DFT results

formula, system, functional, remark, transition-state energy above the adsorbed reactants [eV], energy of the transition state with respect to the infinitely separated reactants [eV], "largest energy rise from any state to any later state along the reaction coordinate, including product desorption [eV]"
"SiO₂(101) (α-cristobalite, 4.9 single silanols/nm²)", "reaction O-SiH2(NHtBu)* + HCOOH → O-SiH2(O2CH)* + tBuNH2 (co-reactant's ligand exchange; following O-H* + SiH2(NHtBu)2 → O-SiH2(NHtBu)* + tBuNH2; the grafted Si is bonded to one O of the surface), simulation cell of area 1.63 nm²", r2SCAN+rVV10, this method missed its lab check on barriers; a barrierless path may exist; a higher saddle may lie on the way; a lower path may exist; the saddle covers only a later part of the step, 0.32, -0.41, 0.75